Calculated properties

When C₂₄H₂₆N₄O₄ (#2) is calculated with r²SCAN+rVV10 shifted to the HSE06 gap, the Abbe number is 9.4.

We ran r²SCAN with spin–orbit coupling on chromium palladium antimonide (CrPd₉Sb₂) (#123) and found that its orbital moments (spins along c, Cr) is 0.007 μB and its orbital moments (spins along a, Cr) is 0.009 μB.

When C16H12N4O2S (P-1) is calculated with r²SCAN+rVV10 shifted to the HSE06 gap, the refractive index at 589 nm is 1.23.

We ran r²SCAN with spin–orbit coupling on La2Fe2Ni15 (R-3m) and found that its magnetic anisotropy constant is 0.14 MJ/m³, its magnetic anisotropy energy is 0.013 meV per magnetic atom, its magnetic anisotropy field is 0.57 T, its magnetic hardness parameter is 0.67 and its bound on the energy product is 79 kJ/m³.

When rubidium barium molybdenum fluoride (RbBaMoF₆) (#163) is calculated with r²SCAN with spin–orbit coupling, the magnetic anisotropy constant is 0.91 MJ/m³, the magnetic anisotropy energy is 0.98 meV per magnetic atom, the magnetic anisotropy field is 11 T, the magnetic hardness parameter is 5.25 and the bound on the energy product is 8 kJ/m³.

When the Ta-Fe compound Ta₂Fe₇ (#69) is calculated with r²SCAN with spin–orbit coupling, the magnetic anisotropy constant is 0.72 MJ/m³, the magnetic anisotropy energy is 0.075 meV per magnetic atom, the magnetic anisotropy field is 1.2 T, the magnetic hardness parameter is 0.63 and the bound on the energy product is 458 kJ/m³.

We ran r²SCAN on the Mössbauer hyperfine parameters of 197Au in niobium gold boride (NbAuB) (#63) and found that its quadrupole splitting (Au) is -0.33 mm/s, its field gradient Vzz (Au) is -3.00 ×10²¹ V/m² and its field gradient's asymmetry (Au) is 0.41.

We ran GW (G0W0 from r²SCAN) on ordered CuAlSe₀.₅S₁.₅ (#5) and found that its calculated band gap is 3.03 eV.

In experiments on SnO2 (P42/mnm), the band gap is 3.5 eV (n-type electrode). When rutile tin(IV) oxide is calculated with MS2, the calculated band gap is 1.37 eV.

When La-326 (La₃Ni₂O₆) (#139) is calculated with r²SCAN+U, the nearest neighbours (Ni–O) is 2.03 Å and the nearest neighbours (La–O) is 2.38 Å.

When molybdenum chromium boride (MoCrB₂) (#119) is calculated with r²SCAN with spin–orbit coupling, the magnetic anisotropy constant is 0.0072 MJ/m³ and the magnetic anisotropy energy is 0.0017 meV per magnetic atom.

When lithium cadmium fluoride (LiCdF₄) (#2) is calculated with r²SCAN shifted to the HSE06 gap, the Abbe number is 4.3.

When CaMo2O4 (Fd-3m) is calculated with r²SCAN+U, the rms displacement along one axis at 0 K (Ca) is 0.047 Å, the rms displacement along one axis at 0 K (Mo) is 0.034 Å and the rms displacement along one axis at 0 K (O) is 0.055 Å.

When SD-Li₂PO₂N is calculated with r²SCAN (remark: signs depend on the cell's orientation), the Pockels coefficient (r33) is 0.46 pm/V, the Pockels coefficient (r23) is 0.24 pm/V, the Pockels coefficient (r42) is 0.20 pm/V, the Pockels coefficient (r13) is -0.18 pm/V and the Pockels coefficient (r51) is -0.10 pm/V.

We ran r²SCAN on lanthanum iridium antimonide (La₄Ir₂Sb) (#63) and found that its resistivity times mean free path along worst axis is 82.0 ×10⁻¹⁶ Ω m².

When the Ni-Pd compound Ni₅Pd₄ (#139) is calculated with r²SCAN with spin–orbit coupling, the orbital moments (spins along c, Pd) is 0.026 μB and the orbital moments (spins along a, Pd) is 0.028 μB.

We ran r²SCAN on ordered Sr₀.₇₅Ca₀.₂₅Au (#229) and found that its field gradient's asymmetry (Au) is 0.00, its quadrupole coupling size (Au) is 90.8 MHz and its highest NQR line (Au) is 45.4 MHz.

We ran r²SCAN on the Mössbauer hyperfine parameters of 193Ir in Ir-Cu compound IrCu₃ (#129) and found that its quadrupole splitting (Ir) is 0.10 mm/s, its field gradient Vzz (Ir) is 0.68 ×10²¹ V/m² and its field gradient's asymmetry (Ir) is 0.00.

We ran r²SCAN on the V-Cr-Mn compound V₅CrMn₄ (#123) (remark: may be wrong, to judge by measurements) and found that its spin wave stiffness is 14300 meV Å² and its exchange stiffness is 54 pJ/m.

We ran r²SCAN on lanthanum iridium oxide (LaIrO₃) (#62) and found that its field gradient Vzz (Ir) is -6.17 ×10²¹ V/m² and its field gradient's asymmetry (Ir) is 0.46.

When the Pd-Au-Sn compound PdAu₂Sn₄ (#12) is calculated with r²SCAN, the field gradient Vzz (Au) is -11.8 ×10²¹ V/m² and the field gradient's asymmetry (Au) is 0.53.

We ran r²SCAN+rVV10 on Cl1 H2 Ho1 O2 (#11) (at T = 300 K) and found that its frequency below which heat is carried in 100 nm grains (90%) is 214 cm-1.

When As2 Fe3 O16 (#2) is calculated with r²SCAN+U shifted to the HSE06 gap, the refractive index at long wavelengths is 2.44, the electronic permittivity is 6.19, the refractive index at 589 nm is 1.97, the birefringence at long wavelengths is 1.093, the birefringence at 589 nm is 0.314 and the onset of direct absorption at 1 per μm is 1.13 eV.

We ran r²SCAN on non-crystalline Zr₅₄Ta₂₁Y₁₄Si₁₁ (at.%) (remark: a learned potential made the glass; the density missed its lab check) and found that its Young's modulus is 71.429 GPa, its mean coordination by solid-angle shells is 12.057 and its mean bond length by solid-angle shells is 3.164 Å.